DFT results

Compound	Case	Theory	Remark	Result
amorphous In-Ga-Zn-O (In:Ga:Zn = 1:1:2)	O atom (neighbours Zn at 1.87 Å (which has 4 O), Zn at 1.92 Å (4 O), In at 2.12 Å (5 O); 3.22 Å from the defect) at an O vacancy (charge +2; the missing O was bonded to 1 In, 1 Ga and 2 Zn; nearest metals Zn at 2.4 Å, Zn at 2.4 Å, Ga at 2.6 Å, Zn at 3.3 Å and Ga at 3.4 Å), spectrum broadened by 1 eV, photon energies calibrated using the experimental ZnO peak	r²SCAN with half a core hole	such values missed their lab check; a learned potential made the glass; includes a lasting rearrangement of the glass	leading-edge position of the O K-edge XAS at σ_abs = 0.25 Mb 530.98 eV; O K-edge XAS intensity-weighted average energy (IWAE, 528–548 eV) 538.46 eV; O K-edge XANES peak energy (peak 1 of 3) 534.5 eV; O K-edge NEXAFS peak energy (2nd peak out of 3) 537.0 eV; O K-edge absorption peak energy (3rd of 3 peaks) 539.4 eV
Ga2O3 with an amorphous structure	O atom (neighbours Ga at 1.92 Å (which has 5 O), Ga at 1.96 Å (3 O), Ga at 2.03 Å (5 O), Ga at 2.10 Å (5 O); 3.53 Å from the defect) at an O vacancy (charge 0; the missing O was bonded to 3 Ga; nearest metals Ga at 1.2 Å, Ga at 1.9 Å, Ga at 2.5 Å, Ga at 3.3 Å and Ga at 3.4 Å), spectrum broadened by 1 eV, photon energies calibrated using the experimental ZnO peak	LAK with a full core hole on r²SCAN geometries	such values missed their lab check; a learned potential made the glass; includes a lasting rearrangement of the glass	leading-edge position of the O K-edge XAS at σ_abs = 0.25 Mb 532.73 eV; O K-edge XAS intensity-weighted average energy (IWAE, 528–548 eV) 539.22 eV; O K-edge XANES peak energy (peak 1 of 6) 534.1 eV; O K-edge NEXAFS peak energy (2nd peak out of 6) 537.2 eV; O K-edge absorption peak energy (3rd of 6 peaks) 539.4 eV; photon energy of the 4th of 6 absorption maxima at the oxygen K edge 541.6 eV
In2O3 with an amorphous structure	O atom (neighbours In at 2.07 Å (which has 5 O), In at 2.11 Å (5 O), In at 2.14 Å (6 O)), no defects, quench #3, broadening = 1 eV, energy calibrated to expt. ZnO peak	r²SCAN with half a core hole	such values missed their lab check; a learned potential made the glass	leading-edge position of the O K-edge XAS at σ_abs = 0.25 Mb 531.10 eV; O K-edge XAS intensity-weighted average energy (IWAE, 528–548 eV) 538.49 eV; O K-edge XANES peak energy (peak 1 of 3) 533.3 eV; O K-edge NEXAFS peak energy (2nd peak out of 3) 535.4 eV; O K-edge absorption peak energy (3rd of 3 peaks) 540.2 eV
amorphous InGaZnO4 (cooled at 270 K/ps)	O atom (neighbours Zn at 1.91 Å (which has 4 O), Zn at 1.95 Å (3 O), Zn at 2.05 Å (4 O), In at 2.23 Å (5 O); 2.68 Å from the defect) at an O vacancy (charge 0; the missing O was bonded to 2 In, 1 Ga and 1 Zn; nearest metals Ga at 1.6 Å, In at 1.9 Å, Zn at 2.0 Å, In at 2.3 Å and In at 3.6 Å), 1 eV broadening, energy scale calibrated to ZnO's measured peak	r²SCAN with half a core hole	such values missed their lab check; a learned potential made the glass	leading-edge position of the O K-edge XAS at σ_abs = 0.25 Mb 531.89 eV; O K-edge XAS intensity-weighted average energy (IWAE, 528–548 eV) 538.52 eV; O K-edge XANES peak energy (peak 1 of 2) 535.4 eV; O K-edge NEXAFS peak energy (2nd peak out of 2) 546.1 eV
amorphous In-Ga-Zn oxide (In:Ga:Zn = 1:1:4)	O atom (neighbours Ga at 1.84 Å (which has 4 O), Zn at 1.92 Å (5 O), Zn at 1.95 Å (4 O)), defect-free, quenched sample 3, 1 eV broadening, energy scale calibrated to ZnO's measured peak	r²SCAN with half a core hole	such values missed their lab check; a learned potential made the glass	leading-edge position of the O K-edge XAS at σ_abs = 0.25 Mb 531.95 eV; O K-edge XAS intensity-weighted average energy (IWAE, 528–548 eV) 539.03 eV; O K-edge XANES peak energy (peak 1 of 3) 534.9 eV; O K-edge NEXAFS peak energy (2nd peak out of 3) 537.4 eV; O K-edge absorption peak energy (3rd of 3 peaks) 545.0 eV
amorphous In-Ga-Zn-O (In:Ga:Zn = 3:1:2)	O atom (neighbours Zn at 1.90 Å (which has 4 O), In at 2.05 Å (5 O), In at 2.06 Å (6 O)), no defects, quench #1, broadening = 1 eV, energy calibrated to expt. ZnO peak	r²SCAN with half a core hole	such values missed their lab check; a learned potential made the glass	leading-edge position of the O K-edge XAS at σ_abs = 0.25 Mb 531.51 eV; O K-edge XAS intensity-weighted average energy (IWAE, 528–548 eV) 538.66 eV; O K-edge XANES peak energy (peak 1 of 5) 533.9 eV; O K-edge NEXAFS peak energy (2nd peak out of 5) 537.0 eV; O K-edge absorption peak energy (3rd of 5 peaks) 539.7 eV; photon energy of the 4th of 5 absorption maxima at the oxygen K edge 541.8 eV
amorphous In-Ga-Zn-O (In:Ga:Zn = 10:1:1)	O atom (of a hydroxyl; neighbours In at 2.11 Å (which has 6 O), In at 2.13 Å (6 O); H at 0.973 Å; 0.97 Å from the defect) at interstitial H (charge +1; as a hydroxyl; nearest metals In at 2.6 Å, In at 2.6 Å, Ga at 2.7 Å, In at 3.1 Å and Zn at 3.2 Å), spectrum broadened by 1 eV, photon energies calibrated using the experimental ZnO peak	r²SCAN with a full core hole	such values missed their lab check; a learned potential made the glass	leading-edge position of the O K-edge XAS at σ_abs = 0.25 Mb 533.61 eV; O K-edge XAS intensity-weighted average energy (IWAE, 528–548 eV) 539.11 eV; O K-edge XANES peak energy (peak 1 of 2) 535.9 eV; O K-edge NEXAFS peak energy (2nd peak out of 2) 543.8 eV
amorphous In-Ga-Zn oxide (In:Ga:Zn = 5:1:6)	mean spectrum of 8 random O atoms, defect-free, quenched sample 4, 1 eV broadening, energy scale calibrated to ZnO's measured peak	r²SCAN with half a core hole	such values missed their lab check; a learned potential made the glass	leading-edge position of the O K-edge XAS at σ_abs = 0.25 Mb 531.43 eV; O K-edge XAS intensity-weighted average energy (IWAE, 528–548 eV) 538.59 eV; oxygen K-shell absorption peak energy Ep (only peak) 535.9 eV
amorphous In-Ga-Zn-O (In:Ga:Zn = 2:1:2)	O atom (neighbours Ga at 1.85 Å (which has 4 O), Zn at 1.91 Å (4 O), Zn at 2.05 Å (5 O), Zn at 2.08 Å (5 O)), no defects, quench #3, broadening = 1 eV, energy calibrated to expt. ZnO peak	r²SCAN with a full core hole	such values missed their lab check; a learned potential made the glass	leading-edge position of the O K-edge XAS at σ_abs = 0.25 Mb 533.01 eV; O K-edge XAS intensity-weighted average energy (IWAE, 528–548 eV) 538.63 eV; O K-edge XANES peak energy (peak 1 of 2) 535.4 eV; O K-edge NEXAFS peak energy (2nd peak out of 2) 542.3 eV
amorphous In-Ga-Zn oxide (In:Ga:Zn = 3:1:1)	O atom (neighbours Zn at 1.94 Å (which has 4 O), In at 2.07 Å (6 O), In at 2.14 Å (5 O)), defect-free, quenched sample 1, 1 eV broadening, energy scale calibrated to ZnO's measured peak	r²SCAN with half a core hole	such values missed their lab check; a learned potential made the glass	leading-edge position of the O K-edge XAS at σ_abs = 0.25 Mb 530.94 eV; O K-edge XAS intensity-weighted average energy (IWAE, 528–548 eV) 538.38 eV; O K-edge XANES peak energy (peak 1 of 3) 533.3 eV; O K-edge NEXAFS peak energy (2nd peak out of 3) 535.6 eV; O K-edge absorption peak energy (3rd of 3 peaks) 541.5 eV
amorphous In-Ga-Zn oxide (In:Ga:Zn = 2:2:1)	mean spectrum of 8 random O atoms, defect-free, quenched sample 2, 1 eV broadening, energy scale calibrated to ZnO's measured peak	LAK with a full core hole on r²SCAN geometries	such values missed their lab check; a learned potential made the glass	leading-edge position of the O K-edge XAS at σ_abs = 0.25 Mb 531.70 eV; O K-edge XAS intensity-weighted average energy (IWAE, 528–548 eV) 538.32 eV; O K-edge XANES peak energy (peak 1 of 2) 533.9 eV; O K-edge NEXAFS peak energy (2nd peak out of 2) 535.7 eV
amorphous In-Ga-Zn-O (In:Ga:Zn = 2:1:1)	O atom (neighbours Zn at 1.97 Å (which has 5 O), In at 2.10 Å (5 O), In at 2.21 Å (5 O), In at 2.48 Å (5 O)), no defects, quench #4, broadening = 1 eV, energy calibrated to expt. ZnO peak	LAK with a full core hole on r²SCAN geometries	such values missed their lab check; a learned potential made the glass	leading-edge position of the O K-edge XAS at σ_abs = 0.25 Mb 531.08 eV; O K-edge XAS intensity-weighted average energy (IWAE, 528–548 eV) 538.53 eV; O K-edge XANES peak energy (peak 1 of 4) 532.4 eV; O K-edge NEXAFS peak energy (2nd peak out of 4) 535.6 eV; O K-edge absorption peak energy (3rd of 4 peaks) 540.4 eV; photon energy of the 4th of 4 absorption maxima at the oxygen K edge 543.7 eV
In-Ga-O in the amorphous phase (In:Ga at. ratio 3:1)	O atom (of a hydroxyl; neighbours Ga at 1.92 Å (which has 5 O), In at 2.14 Å (6 O), In at 2.25 Å (6 O); H at 1.021 Å; 1.02 Å from the defect) at interstitial H (charge +1; as a hydroxyl; nearest metals Ga at 2.4 Å, In at 2.5 Å, Ga at 2.5 Å, In at 2.5 Å and In at 2.6 Å), spectrum broadened by 1 eV, photon energies calibrated using the experimental ZnO peak	r²SCAN with half a core hole	such values missed their lab check; a learned potential made the glass; the structure isn't a minimum in HSE06	leading-edge position of the O K-edge XAS at σ_abs = 0.25 Mb 533.48 eV; O K-edge XAS intensity-weighted average energy (IWAE, 528–548 eV) 540.87 eV; O K-edge XANES peak energy (peak 1 of 2) 534.8 eV; O K-edge NEXAFS peak energy (2nd peak out of 2) 541.6 eV
In-Ga-O in the amorphous phase (In:Ga at. ratio 1:1)	O atom (neighbours In at 2.18 Å (which has 6 O), In at 2.21 Å (6 O), In at 2.28 Å (7 O), In at 2.30 Å (6 O)), no defects, quench #4, broadening = 1 eV, energy calibrated to expt. ZnO peak	r²SCAN with half a core hole	such values missed their lab check; a learned potential made the glass	leading-edge position of the O K-edge XAS at σ_abs = 0.25 Mb 531.36 eV; O K-edge XAS intensity-weighted average energy (IWAE, 528–548 eV) 537.95 eV; O K-edge XANES peak energy (peak 1 of 3) 533.3 eV; O K-edge NEXAFS peak energy (2nd peak out of 3) 537.8 eV; O K-edge absorption peak energy (3rd of 3 peaks) 546.7 eV
In-Zn-O in the amorphous phase (In:Zn at. ratio 1:1)	O atom (neighbours Zn at 1.89 Å (which has 4 O), Zn at 1.98 Å (4 O), In at 2.04 Å (6 O), In at 2.15 Å (6 O)), no defects, quench #4, broadening = 1 eV, energy calibrated to expt. ZnO peak	r²SCAN with a full core hole	such values missed their lab check; a learned potential made the glass	leading-edge position of the O K-edge XAS at σ_abs = 0.25 Mb 532.30 eV; O K-edge XAS intensity-weighted average energy (IWAE, 528–548 eV) 538.63 eV; O K-edge XANES peak energy (peak 1 of 2) 534.4 eV; O K-edge NEXAFS peak energy (2nd peak out of 2) 537.2 eV
amorphous In-Ga-Zn-O (In:Ga:Zn = 1:3:6)	O atom (neighbours Zn at 1.90 Å (which has 4 O), Zn at 1.92 Å (4 O), Zn at 2.14 Å (4 O), In at 2.15 Å (5 O)), no defects, quench #4, broadening = 1 eV, energy calibrated to expt. ZnO peak	r²SCAN with a full core hole	such values missed their lab check; a learned potential made the glass	leading-edge position of the O K-edge XAS at σ_abs = 0.25 Mb 532.25 eV; O K-edge XAS intensity-weighted average energy (IWAE, 528–548 eV) 538.46 eV; O K-edge XANES peak energy (peak 1 of 3) 533.8 eV; O K-edge NEXAFS peak energy (2nd peak out of 3) 536.7 eV; O K-edge absorption peak energy (3rd of 3 peaks) 545.8 eV